CaAl₂Te₄ [No. 97], neutral vacant Te site (Va_Te) | r2SCAN with the RPA's correction | RPA-corrected tellurium vacancy formation energy 2.74 eV